formula  space group  case  functional  remark  result
RuAl(110)/Pca2_1-Hf0.5Zr0.5O2(001)/RuAl(110) heterostructure under short-circuit boundary conditions  -  8 cation planes thick, ordered alloy, CsCl-type RuAl strained to fit the film, abrupt single-domain model, polarization counted from cubic fluorite, with 1/2 O removed for each outermost cation at its top interface, at the top electrode  LDA on r²SCAN+rVV10 geometries  the same calculation in r2SCAN+rVV10 missed its lab check; includes any change in the interface's bonding  change in electron Schottky barrier height on polarization reversal (P away from minus toward the electrode) -0.21 eV
NiSi2  Fm-3m  fluorite-type structure, in shear on (111) along [11-2], other stresses relaxed  DFT-r2SCAN  -  normal strain ε_n across the shear plane at γ = 1.4% 0.0 %; normal strain ε_n across the shear plane at γ = 3.5% 0.0 %; normal strain ε_n across the shear plane at γ = 7% 0.2 %; normal strain ε_n across the shear plane at γ = 10.5% 0.4 %; normal strain ε_n across the shear plane at γ = 14% 0.6 %; normal strain ε_n across the shear plane at γ = 17.5% 0.9 %
(101) face of alpha-cristobalite SiO2 carrying 4.9 hydroxyls per square nanometre as single silanols  -  O atom (in C6H15HfO3; bonded to C and Hf; one of 3 alike) of the adsorbed product of the step O-H* + Hf(OEt)4 → O-Hf(OEt)3* + EtOH, adsorbed at an areal density of 0.61/nm²  r²SCAN ΔSCF on r²SCAN+rVV10 geometries  not checked against measurements; the product may have lower forms  core-level O 1s binding-energy shift (relative to O bonded to C and Hf in gaseous Hf(OEt)4, a mean over 4 such atoms) 0.00 eV; initial-state part of the O 1s shift (relative to O bonded to C and Hf in gaseous Hf(OEt)4, a mean over 4 such atoms) 0.58 eV; final-state (screening) part of the O 1s shift (relative to O bonded to C and Hf in gaseous Hf(OEt)4, a mean over 4 such atoms) -0.58 eV
clean Au(111)  -  ordered monolayer of the carboxylic acid C13H10O2 (R-COOH → RCOO* + ½ H2, R = biphenyl-4-yl), 4.58 × 10¹⁴ molecules/cm², 2 per cell  rev-vdW-DF2  this kind of calculation missed its lab check; such tilts were far too large; without the herringbone reconstruction  average tail tilt angle from the surface normal 10.5 degrees
gas-phase abstraction MoH2(EtCp)2 + OH → MoH2(cyclo[C(CH2CH2)CHCHCHCH])(EtCp) + H2O  -  -  transition-state theory with Eckart tunneling on PBE0-D3(BJ)//ωB97X-D3(BJ)  not checked against measurements  log10 of the high-pressure-limit rate constant (cm³ molecule⁻¹ s⁻¹) at 100 °C -11.3; log10 of the high-pressure-limit rate constant (cm³ molecule⁻¹ s⁻¹) at 200 °C -11.6; log10 of the high-pressure-limit rate constant (cm³ molecule⁻¹ s⁻¹) at 300 °C -11.7; log10 of the high-pressure-limit rate constant (cm³ molecule⁻¹ s⁻¹) at 400 °C -11.8
Mg- and Ta-codoped o-HfO2 (Pca2₁), Mg at 3.12% and Ta at 6.25% of the cation sublattice  -  fully relaxed at zero stress, one Hf29Ta2MgO64 special quasirandom structure, uniform switching path that exchanges the polar and spacer layers  r²SCAN+rVV10  -  mean anion displacement relative to the cations 0.565 Å; effective anion charge averaged over the switching path -1.96 e
vapor-phase conversion of Si(CH3)4 and CF3 into Si(CH2)(CH3)3 and CHF3 by an abstraction mechanism  -  -  PBE0-D3(BJ)//ωB97X-D3(BJ)  the same calculation in ωB97M-V missed its lab check on activation energies  doublet TS enthalpy relative to isolated reactants (T = 298 K) 24.3 kJ mol⁻¹
InP  F-43m, #216  ordered Sb-for-P substitution (1 per 8 P sites), In8P7Sb (F-43m), uncharged cell, stretched in the [111] direction with all other strains free to relax  DFT-r2SCAN  -  transverse strain along [1-10] at 1% tensile strain -0.2 %; transverse strain along [1-10] at 2.5% tensile strain -0.5 %; transverse strain along [1-10] at 5% tensile strain -1.0 %; transverse strain along [1-10] at 7.5% tensile strain -1.4 %; transverse strain along [1-10] at 10% tensile strain -1.7 %; transverse strain along [1-10] at 12.5% tensile strain -1.9 %
bare NiSi (010) substrate (Pnma axes, b < a, c)  -  C atom (bonded to 3 H and Al; one of 2 alike) of intact adsorbed AlHMe2, adsorbed at an areal density of 0.89/nm²  PBEsol ΔSCF on r²SCAN+rVV10 geometries  its lab check passed, but had no case like this; the thin slab distorts; the surface is metastable, as it has a lower form; partly dissociated, with a bond stretched by over 18%; at best metastable, as a reacted form is lower  C 1s core-level binding energy (CLBE, Fermi-level reference, aligned to one measured peak) 283.28 eV
reconstructed m-HfO2(001) (initially bare) with 0.9 O→S substitutions per nm²  -  recoil ejection of HfS from the surface, Hf at z_top − 0.88 Å (z_top = highest atom), HfS kicked as one unit along the outward normal with its shared ligands, bonded to the surface via 5 Hf-O and 2 S-Hf, A = 1.06 nm², T = 0 K, 21.61 eV recoil, single trajectory  r²SCAN molecular dynamics  -  potential energy change at 13.28 fs 1.99 eV; potential energy change at 24.08 fs 3.96 eV; potential energy change at 37.79 fs 6.18 eV; potential energy change at 52.39 fs 7.99 eV; potential energy change at 68.07 fs 9.60 eV; potential energy change at 88.67 fs 13.44 eV
atomic Zr adsorbed on Al-terminated D023-ZrAl3(110)  -  -  optB88-vdW//rev-vdW-DF2  the same calculation in rev-vdW-DF2 missed its lab check  formation energy relative to Zr(s) 0.56 eV
amorphous In-Ga oxide (In:Ga = 1:2)  -  O atom (bonded to 2 In and 1 Ga; 2.80 Å from the defect) at an O vacancy holding one H (charge +1; as H on metal; the missing O was bonded to 3 Ga; nearest metals Ga at 1.6 Å, Ga at 2.8 Å, Ga at 2.9 Å, In at 3.1 Å and Ga at 3.5 Å)  LAK on r²SCAN geometries  such values missed their lab check; a learned potential made the glass; the sign means little, as η is near 1  ¹⁷O NMR quadrupolar coupling parameter C_Q -3.82 MHz
gas-phase dissociation TaF4(SMe)⁺ → TaF4 + SMe⁺ (rearranged)  -  -  ωB97M-V//ωB97X-D3(BJ)  not checked against measurements  ΔE_diss(0 K) 1.79 eV
(001) face of silicon (2×1 structure, rest of the surface covered with H)  -  band of the Si-Si stretch of SiH2 bonded to two Si (mixed with the Si-Si stretch of SiH3 bonded to Si; one mode per cell) at the reacting site after the step Si2H6(g) → Si2H5* + H* (at the two atoms of one dimer (bare Si and bare Si)), lateral cell size 2.4 nm²  rev-vdW-DF2  the product may have lower forms  average length of the stretching bonds 2.361 Å
rutile TiO2 codoped with 2 Zn_Ti and 4 Ta_Ti per 12 f.u.  -  lowest arrangement found, stress-free, space group Cmmm  r²SCAN+rVV10  not checked against measurements  mean bond distance around Ti 1.952 Å; smallest nearest-neighbor distance around Ti 1.885 Å; effective coordination number of Ti 5.8; largest Ti displacement magnitude u_max from ideal positions 0.09 Å; mean bond distance around Ta 1.975 Å; smallest nearest-neighbor distance around Ta 1.910 Å
interstitial chlorine near the interface between amorphous HfO2 and the underlying amorphous InGaZn4O7  -  3.2 Å into the amorphous InGaZn4O7 from interface 2, bonded to 3 Hf + 1 In + 1 Zn at charge +3, bonded to 2 Zn at charge -1  DFT-HSE06  one site in one model  M_tot (spin) for charge state -1 0.00 Bohr magnetons; nearest-neighbour distance of the Cl atom (Cl–Zn), q = -1 2.255 Å; IAO atomic charge of Cl for the defect in charge state -1 -0.63 e
reaction NH3* + F* → NH2* + HF* on Rh(111) precovered with 11.9 F per nm²  -  simulation cell of 1.01 nm² in the surface plane  harmonic transition-state theory on rev-vdW-DF2  this method missed its lab check on clean surfaces' barriers; an adsorbed state may be short-lived; the layer rearranges into a higher form than its reference, and a lower one may exist; the barrier may be too high, as the path starts above the reactants' lowest state; the saddle has no imaginary mode on a rigid slab  log10(k_rev/s⁻¹) at 300 °C, per site at unit coverages -0.1
single Ge interstitial in silicon-rich amorphous SiN:H with 13% H content  -  q = 0, cell-to-cell mean  DFT-r2SCAN  the glass is a bond-switching model  M_tot (initial state of migration) 0.0 Bohr magnetons; NN distance of Ge (initial state, IS, of the migration path) 1.73 Å; elastic strain energy of the glass network at the start of migration 3.81 eV
wurtzite GaN  P63mc  Zn on Ga's site next to a vacancy of N, in its lowest form at each charge  DD-r²SCAN  its two charges lie on unlike sites or axes; not checked against measurements  transition level ε(2+/0) measured from the VBM 1.07 eV; pressure coefficient of the (+2/0) transition level relative to the valence band maximum -37 meV/GPa; pressure coefficient of E_C − ε(+2/0) 74 meV/GPa
amorphous In-Ga-O with In:Ga = 1:5  -  hydroxyl's H at an O vacancy holding two H (charge +2)  DFT-r2SCAN  such values missed their lab check, which had only other elements; a learned potential made the glass; some sites include a lasting rearrangement of the glass  mean abs(C_Q) for ²H over 9 sites 0.217 MHz; min abs(C_Q) for ²H over 9 sites 0.166 MHz; maximum magnitude of the ²H quadrupolar coupling constant C_Q over 9 sites 0.289 MHz; 1σ scatter of absolute ²H C_Q values over 9 sites 0.040 MHz
gaseous BMe2Br  -  name: bromodimethylborane  G0W0@ωB97X-D3(BJ)//ωB97X-D3(BJ)  -  BE of occupied level 1 (levels counted from the highest, degeneracies grouped) 10.3 eV; BE of occupied level 2 (levels counted from the highest, degeneracies grouped) 11.0 eV; BE of occupied level 3 (levels counted from the highest, degeneracies grouped) 12.0 eV; BE of occupied level 4 (levels counted from the highest, degeneracies grouped) 12.5 eV; BE of occupied level 5 (levels counted from the highest, degeneracies grouped) 14.1 eV; BE of occupied level 6 (levels counted from the highest, degeneracies grouped) 14.5 eV
Gd-doped, O-deficient tetragonal Hf0.75Zr0.25O2 (P42/nmc) with Gd on 12.5% of cation sites and compensating vacancies on 3.12% of O sites  -  fully relaxed Hf21Zr7Gd4O62 supercell, one special quasi-random structure  r²SCAN+rVV10  this method missed its lab check; nearer to cubic than to tetragonal  total energy relative to the ferroelectric orthorhombic phase (Pca21) -4.6 meV per formula unit
SiO2 on Si0.75Ge0.25(110) strained to Si  -  added F atom (bonded to 1 Si at 1.62 Å; 0.3 Å into the amorphous SiO2 from the interface) at a Si dangling bond (backed by three Si, a centre of the Pb family) with added F (charge 0; 0.3 Å into the Si0.75Ge0.25 from the interface) in a stack  PBEsol ΔSCF on HSE06 geometries  atoms' shifts narrowly missed their lab check; one small model of the interface  F 1s BE referenced to the Si0.75Ge0.25 VBM (calibrated to a single experimental peak) 685.48 eV
the reaction Al(CH3)3* + MoO2I2* → Al(CH3)3I* + MoO2I* on Mo(111)  -  -  harmonic transition-state theory on rev-vdW-DF2  this method missed its lab check on barriers; a bond is so stretched that an adsorbate may be little more than its pieces; the barrier may be far too high, as the path may not begin at the reactant's lowest pose; only an estimate, as no saddle converged; further bonds break past the saddle  common logarithm of the rate constant of the forward reaction in s⁻¹ per site, at 200 °C and unit coverages -21.4; common logarithm of the rate constant of the forward reaction in s⁻¹ per site, at 300 °C and unit coverages -15.5; common logarithm of the rate constant of the forward reaction in s⁻¹ per site, at 400 °C and unit coverages -11.3